DFT results

| crystal | space group | system | theory | remark | result |
|---|---|---|---|---|---|
| FeCo6Pd(11-20) | P3m1 | 6.3-Å-thick slab | HSE06 hybrid DFT | doubtful: the run may have ended in a false, metastable or unconverged electronic or spin state | average DOS within approximately ±0.2 eV of the Fermi level 0.204 states/eV per atom; spin polarization near the Fermi level -1.46 % |
| Nb7Rh6 | R-3m | (10-11) surface, 13.3 Å film | DFT (PBEsol) | - | average DOS within approximately ±0.2 eV of the Fermi level 1.083 states/eV per atom |
| CaPtZn3 | Cmcm | - | SOGGA | - | average DOS within approximately ±0.2 eV of the Fermi level 0.357 states/eV per atom |
| Ti3GaN | P4/mbm | - | SG4 | - | average DOS within approximately ±0.2 eV of the Fermi level 0.767 states/eV per atom |
| BaMgGa3(100) | I-4m2 | 13.5-Å-thick slab | r2SCAN meta-GGA | - | average DOS within approximately ±0.2 eV of the Fermi level 0.418 states/eV per atom |
| Mg5In4Al(110) | P4/mmm | 6.8-Å-thick slab | DFT-LDA | - | average DOS within approximately ±0.2 eV of the Fermi level 0.484 states/eV per atom |
| BaCu2Al(11-20) | R-3m | 12.8-Å-thick slab | r2SCAN+SOC | doubtful | average DOS within approximately ±0.2 eV of the Fermi level 0.690 states/eV per atom |
| FeCr2Se4(010) | C2/m | 7.2-Å-thick slab | r2SCAN meta-GGA | - | average DOS within approximately ±0.2 eV of the Fermi level 0.258 states/eV per atom; spin polarization near the Fermi level 68.39 %; maximum site-projected spin moment 3.401 Bohr magnetons |
| Ta5Mo(010) | Cmmm | 20.8-Å-thick slab | HSE06 hybrid DFT | - | average DOS within approximately ±0.2 eV of the Fermi level 0.940 states/eV per atom |
| TiMnRuAl | F-43m | - | rev-vdW-DF2 | - | average DOS within approximately ±0.2 eV of the Fermi level 1.028 states/eV per atom; avg. Fermi velocity vF 1.756 10⁵ m/s; spin polarization near the Fermi level -88.14 %; maximum site-projected spin moment 1.935 Bohr magnetons |
| TiZnGa(11-20) | P-6m2 | 16.7-Å-thick slab | r2SCAN+SOC | - | average DOS within approximately ±0.2 eV of the Fermi level 0.480 states/eV per atom |
| Ag3Sn(100) | I4/mmm | 4.2-Å-thick slab | DFT-LDA | doubtful: the k-mesh, or the interpolation on it, may be too coarse | average DOS within approximately ±0.2 eV of the Fermi level 0.484 states/eV per atom |
| Ta3Al2(100) | P4/mbm | 6.9-Å-thick slab | DFT (PBEsol) | - | average DOS within approximately ±0.2 eV of the Fermi level 0.799 states/eV per atom |
| Cu3In2 | P-3m1 | - | HSE06 hybrid DFT | - | average DOS within approximately ±0.2 eV of the Fermi level 0.201 states/eV per atom |
| VRh8 | I4/mmm | (110) surface, 11.3 Å film | MS1 | - | average DOS within approximately ±0.2 eV of the Fermi level 1.214 states/eV per atom |
| Hf2RuRh | P4/mmm | (110) surface, 4.5 Å film | HSE06 hybrid DFT | - | average DOS within approximately ±0.2 eV of the Fermi level 0.474 states/eV per atom |
| HfCoSi(100) | I4/mmm | 3.7-Å-thick slab | r2SCAN meta-GGA | - | average DOS within approximately ±0.2 eV of the Fermi level 1.158 states/eV per atom |
| Hf2ZrCoCu2Al3(110) | Amm2 | 5.6-Å-thick slab | r2SCAN+rVV10 | - | average DOS within approximately ±0.2 eV of the Fermi level 0.750 states/eV per atom |
| AgAuPdSn(110) | F-43m | 9.2-Å-thick slab | r2SCAN meta-GGA | doubtful | average DOS within approximately ±0.2 eV of the Fermi level 0.304 states/eV per atom |
| In3Se2(10-11) | R-3m | 10.5-Å-thick slab | DFT (PBEsol) | - | average DOS within approximately ±0.2 eV of the Fermi level 0.287 states/eV per atom |
| CsRu2As2 | I4/mmm | - | MGGAC | - | average DOS within approximately ±0.2 eV of the Fermi level 0.680 states/eV per atom |
| AgCu4 | C2/m | (001) surface, 8.2 Å film | MS1 | doubtful | average DOS within approximately ±0.2 eV of the Fermi level 0.360 states/eV per atom |
| IrGaAl4(010) | I41/amd | 10.5-Å-thick slab | HSE06 hybrid DFT | - | average DOS within approximately ±0.2 eV of the Fermi level 0.329 states/eV per atom |
| Mg2ZnSi(010) | Amm2 | 7.8-Å-thick slab | BLYP | - | average DOS within approximately ±0.2 eV of the Fermi level 0.459 states/eV per atom |
| ZrCuGeAs(100) | P4/nmm | 3.7-Å-thick slab | r2SCAN+SOC | - | average DOS within approximately ±0.2 eV of the Fermi level 0.339 states/eV per atom |
| Au2AgInSb | P3m1 | (11-20) surface, 8.6 Å film | HSE06 hybrid DFT | - | average DOS within approximately ±0.2 eV of the Fermi level 0.253 states/eV per atom |
| Cs4CaF5 | I4/m | - | GAM | - | average DOS within approximately ±0.2 eV of the Fermi level 0.151 states/eV per atom |
| TiTa6Nb2(10-10) | P-3m1 | 8.0-Å-thick slab | DFT (PBEsol) | - | average DOS within approximately ±0.2 eV of the Fermi level 1.452 states/eV per atom |
| TaNbC2(11-20) | R3m | 9.3-Å-thick slab | HSE06 hybrid DFT | - | average DOS within approximately ±0.2 eV of the Fermi level 0.202 states/eV per atom |
| SrAgIn2(11-20) | R-3m | 9.3-Å-thick slab | r2SCAN meta-GGA | - | average DOS within approximately ±0.2 eV of the Fermi level 0.488 states/eV per atom |
| IrRh8(001) | I4/mmm | 3.8-Å-thick slab | mTASK | - | average DOS within approximately ±0.2 eV of the Fermi level 1.967 states/eV per atom |
| Ti4TaFe5 | P4/mmm | - | DFT (PBEsol) | - | average DOS within approximately ±0.2 eV of the Fermi level 0.564 states/eV per atom; Voigt–Reuss–Hill shear modulus 88.59 GPa; isotropic Young's modulus in the Voigt–Reuss–Hill (VRH) scheme 233.4 GPa; elastic stiffness constant C11 370.1 GPa; elastic stiffness constant C12 109.1 GPa; elastic stiffness constant C13 150.4 GPa |